Simulation summary

According to PET-OMat-S (machine-learned potential), Cu3Ni3C2 (space group R32) (1 + 1 superlattice) has a Debye characteristic temperature from elastic data of 418.7 K.
At the MACE-MPA-0 (machine-learned potential) level, C4 Cr1 Hf1 Ti2 (space group #8) shows a Debye characteristic temperature from elastic data of 734.7 K.
According to hybrid DFT (HSE06), Fe1 Ge1 La1 (space group #129) has a Debye characteristic temperature from elastic data of 261.9 K.
At the DFT (PBEsol) level, Co2 Ir1 Mo4 Rh1 (space group #123) (1 + 1 superlattice) shows a Debye characteristic temperature from elastic data of 486.5 K.
According to PET-OMat-S (machine-learned potential), Fe1 Mg1 Pd2 (space group #47) (remark: not the ground state) has a Debye characteristic temperature from elastic data of 301.9 K.
According to PET-OMAD-S (machine-learned potential), Ta3Ga (space group Cmcm) has a Debye characteristic temperature from elastic data of 278.0 K.
At the PET-MAD-S 1.6 (machine-learned potential) level, Lu1 Sc1 Se2 (space group #187) (2 + 2 superlattice) shows a Debye characteristic temperature from elastic data of 304.6 K.
At the MACE-MPA-0 (machine-learned potential) level, Al1 Cd1 Ga1 Ti1 (space group #47) (1 + 1 superlattice) shows a Debye characteristic temperature from elastic data of 386.1 K.